{"compound": "orthorhombic Zr4Nb4Al3Ga", "space_group": "Amm2, orthorhombic", "method": "HSE12s", "remark": "doubtful: the cell and its end members may not have kept one structure", "enthalpy of mixing ΔH_mix from the I4/mmm end members ZrNbGa and ZrNbAl [meV atom⁻¹]": 0.609}